otherwise H-covered Ge(001)-2×1, reaction GaCl3(g) → GaCl2* + Cl* (dissociative adsorption; GaCl2 goes to the Sn atom and Cl to the Ge atom) at the two atoms of one dimer (bare Ge and bare Sn), 2.56 nm² cell by r2SCAN+rVV10 (remark: not checked against measurements) => E_ads of the unreacted molecule (negative = bound) -2.02 eV, energy change from the separated reactants to the product, at the best site located -1.99 eV
monoclinic hafnia, tin–tungsten defect pair (Sn_Hf–W_Hf), charge 0, spin 1, about C1 symmetry, nucleus: O with 1 W at 2.02 Å and 2 Hf at 2.06 to 2.15 Å, 2.02 Å from the atom with the most spin by r2SCAN on HSE06 geometries (remark: in a test radical the isotropic part was over 25% off the all-electron value) => Fermi contact hyperfine coupling a_iso of ¹⁷O -4.32 MHz, A_dip(¹⁷O) (A∥ = A_iso + 2A_dip) -2.06 MHz
α-quartz germania [P3121], hafnium–vacancy defect pair (Hf_Ge–V_Ge), charge -1, spin 1/2, about C1 symmetry, nucleus: O with 1 Ge at 1.70 Å and 1 Hf at 2.10 Å, part of the defect, 2.51 Å from the atom with the most spin by HSE06 => smallest-magnitude principal value of the ¹⁷O hyperfine tensor -4.21 MHz, principal component of A(¹⁷O) with the second-largest magnitude -4.87 MHz, largest-magnitude principal value of the ¹⁷O hyperfine tensor -17.5 MHz, core-polarisation term of the isotropic ¹⁷O HFCC 3.33 MHz
RuAl(110) with 4.0 Cl per square nanometre adsorbed on its terrace, etch step *RuCl3 + *Cl → RuCl4(g) (the Ru is an adatom, and takes Cl from the terrace), 1.00 nm² surface cell by r2SCAN+rVV10 (remark: r2SCAN+rVV10's magnetism here may be an artefact) => Ru-Cl separation at the saddle point (bond formed in the reaction) 3.08 angstrom, Ru–Cl distance at the saddle point, shorter of two bonds broken by the reaction 2.39 angstrom, Ru-Cl interatomic distance at the saddle point, longer of two bonds the reaction breaks 2.60 angstrom, r(Al-Cl) at the TS, bond broken 2.71 angstrom, lower bound on the imaginary frequency of the first-order saddle point 69 cm-1
wurtzite gallium(III) nitride [P63mc], arsenic–gallium defect pair (As_N–Ga_i), charge-state-specific ground-state geometry by HSE06 (remark: not checked against measurements) => formation enthalpy change ΔHf of the defect (q = +3, EF = E_VBM) at -1.5% hydrostatic volumetric strain 588 meV, formation enthalpy change ΔHf of the defect (q = +3, EF = E_VBM) at +1.5% hydrostatic volumetric strain -573 meV, change in defect formation energy at -2% biaxial strain in the (001) plane for charge state +3, with the Fermi level at the VBM 1379 meV, change in defect formation energy at +2% biaxial strain in the (001) plane for charge state +3, with the Fermi level at the VBM -896 meV, E_form(ε = -1%) − E_form(ε = 0), uniaxial σ ∥ [100], q = +3, EF = EV, lowest-energy orientation 332 meV, E_form(ε = +1%) − E_form(ε = 0), uniaxial σ ∥ [100], q = +3, EF = EV, lowest-energy orientation -130 meV
trinickel silicide [Pm-3m], germanium at the nickel position (Ge_Ni), rich limits from the elemental reference phases or the onset of spontaneous vacancy formation, neglecting secondary compound phases by PBEsol on r2SCAN geometries (remark: not checked against measurements) => heat of solution of bulk germanium at the Ni-rich limit 0.55 eV, heat of solution of bulk germanium at the Si-rich limit -0.16 eV
bond-breaking step N2H4* → NH2NH* + hydrogen adatom on ruthenium (10-15) with a preadsorbed C2H5 density of 5.9 nm⁻², surface cell area 1.35 nm² by optB88-vdW//rev-vdW-DF2 (remark: the same calculation in rev-vdW-DF2 missed its lab check on clean surfaces' barriers; the layer has a lower arrangement that the search missed; the barrier may be too high, as the path starts above the reactants' lowest state; the search may have missed a lower arrangement of the layer) => ETS − EIS, with the adsorbed reactant as initial state 0.90 eV, transition-state destabilization relative to the clean surface, both energies referenced to the gas (positive = less stable) 1.23 eV
2H-MoS2 (P63/mmc) with I on 6.25% of the S sites (2.3×10²¹ cm⁻³), bulk layered crystal, periodic array of neutral dopants, at the undoped r2SCAN+rVV10 lattice, no spin-orbit coupling by HSE06 on r2SCAN+rVV10 geometries (remark: not checked against measurements) => undoped-host energy of the K conduction-band valley measured from the conduction band minimum 0.002 eV